Computed values

PdPtGeSi in Pm by WC (remark: doubtful: it includes the strain energy of another functional's geometry) => mixing energy relative to Pt2GeSi and Pd2GeSi in the Pmc21 structure -11.54 meV atom⁻¹